AlN(0001), with three F for every four top Al atoms, Ga atom (bonded to 3 C, and to F of the surface) of intact adsorbed GaMe3, coverage 1.00 per nm² / HSE06 ΔSCF on r2SCAN+rVV10 geometries (remark: not checked against measurements; the slab has an unscreened polarization field; at best metastable, as a reacted form is lower; a bond of the surface opens) / shift in gallium 2p3/2 core-electron binding energy (ΔCEBE) from Ga bonded to 3 C in the free Ga(CH₃)₃ molecule 0.66 eV
amorphous Ga-Zn oxide (Ga:Zn = 1:2), metal with the most spin at an O vacancy holding one H (charge 0; with one electron trapped on metals) / LAK on r2SCAN geometries (remark: not checked against measurements; a learned potential made the glass; the isotropic part lacks core polarization; such forms are almost never the stable ones; some sites may ionize in a larger cell; some sites aren't minima in HSE06) / isotropic ⁶⁷Zn hyperfine coupling, mean over 8 sites where that is Zn 455 MHz / isotropic ⁶⁷Zn hyperfine coupling, lowest of 8 sites where that is Zn 285 MHz / a$_{iso}$(⁶⁷Zn), max of 8 Zn sites 720 MHz / A$_{iso}$ of ⁶⁷Zn, 1σ scatter over 8 sites where that is Zn 178 MHz
IGZO (InGaZnO$_{4}$) [P2/m, No. 10], interstitial F atom, Ga and Zn ordered in rows, charge +2, spin 3/2, about Cs symmetry, nucleus: In with 6 O at 2.14 to 2.25 Å, 7.38 Å from the atom with the most spin, mean of 2 alike / PBEsol on HSE06 geometries (remark: the sign means little, as η is near 1) / quadrupolar coupling constant C$_{Q}$ of ¹¹⁵In 139 MHz
amorphous In-Zn-O with In:Zn = 1:2, 13 O atoms (those within 4 Å of the defect) at an O vacancy (charge 0; the missing O was bonded to 2 In and 2 Zn; nearest metals In at 1.7 Å, Zn at 2.1 Å, Zn at 2.4 Å, In at 2.6 Å and Zn at 3.2 Å) / DFT (r2SCAN) (remark: not checked against measurements; a learned potential made the glass; it may ionize in a larger cell) / mean O 1s binding energy shift in the initial-state approximation, relative to the same atoms without the defect 0.06 eV